Computed values

hydroxylated α-cristobalite SiO2(101) (single silanols, 4.9 OH/nm²), band of the Si-O stretch of OH bonded to Si (the higher in wavenumber of 2 such; one mode per cell) at the reacting site after the step O-SiMe3* + SiH2(NEt2)2 → O-SiH2(NEt2)* + SiMe3(NEt2) (earlier: SiMe3(NMe2) binds at O-H and loses NMe2 as HNMe2), cell area 1.6 nm² | r²SCAN+rVV10 (remark: such values missed their lab check in r2SCAN+rVV10; the product may have lower forms) | harmonic wavenumber: 968 cm-1 | harmonic wavenumber with D in place of H: 961 cm-1
zinc-blende GaAs (space group F-43m), Si on Ga's site next to a vacancy of Ga, charge -2, Cs symmetry, local vibrational mode: the 3rd highest of 3 | r2SCAN | harmonic wavenumber: 353 cm-1 | harmonic wavenumber (64-site cell, one k-point): 347 cm-1 | harmonic wavenumber (³⁰Si in place of ²⁸Si at the defect's Si): 343 cm-1
cubic yttria, interstitial H atom adjacent to a Si atom occupying an Y lattice site, charge +2, C1 symmetry, local vibrational mode: the 5th highest of 7 | r2SCAN (remark: its lab check passed, but had no case like this) | harmonic wavenumber: 779 cm-1 | harmonic wavenumber (³⁰Si in place of ²⁸Si at the defect's Si): 768 cm-1
germanium (Ge), substitutional N impurity adjacent to a substitutional Al impurity, at the measured lattice, charge -2, Cs symmetry, local vibrational mode: the highest of 5, shared by the defect's N and Al | r2SCAN (remark: the cell may be too small) | harmonic wavenumber: 662 cm-1 | harmonic wavenumber (64-site cell, one k-point): 678 cm-1 | harmonic wavenumber (¹⁵N in place of ¹⁴N at the defect's N): 645 cm-1
β-Si3N4(0001) surface terminated with 6.0 NH2 and 6.0 NH per nm², band of the rock of CH3 bonded to Si (mixed with the bend of NH bonded to two Si; the 3rd highest in wavenumber of 3 such; one mode per cell) at the reacting site after the step N-H* + SiMe3Cl → N-SiMe3* + HCl, cell area 1.5 nm² | rev-vdW-DF2 (remark: such values missed their lab check in r2SCAN+rVV10; the product may have lower forms; less sure, as it couples to atoms that were held) | harmonic wavenumber: 662 cm-1
AlN(10-10) with NH2 and H coadsorbed one per site on all first-layer Al and N atoms respectively, band of the antisymmetric Al-N stretch of NH bonded to three Al (2 modes per cell) at the reacting site after the step N-H* + N-Hf(NH2)3* → (N)2Hf(NH2)2* + NH3 (earlier: HfCl4 binds at N-H and loses Cl as HCl, then NH3 replaces the grafted group's Cl with NH2, releasing HCl (three times)), cell area 0.9 nm² | rev-vdW-DF2 (remark: the product may have lower forms; less sure, as it couples to atoms that were held) | harmonic wavenumber (intensity-weighted mean): 673 cm-1
otherwise clean Si0.25Ge0.75(001)-2×1, loss peak (mostly the Si-H stretch of SiH bonded to two Ge and Si) in the infrared difference spectrum (after less before, reacting groups only, field normal to the surface, 20 cm-1 line width) of the step H* + H* → H2(g) (at neighbouring atoms of two dimers in one row (Si-H and Si-H)), cell area 2.5 nm² | r²SCAN+rVV10 (remark: the product may have lower forms) | harmonic wavenumber: 2162 cm-1
aluminum arsenide (AlAs), O atom occupying an As lattice site, charge +1, C3v symmetry, local vibrational mode: the 3rd highest of 5, mostly of atoms other than the defect's O, degenerate, in a phonon gap | PBEsol at r²SCAN's lattice (remark: its lab check passed, but had no case like this; the structure may be metastable in r2SCAN) | harmonic wavenumber (64-site cell, one k-point): 309 cm-1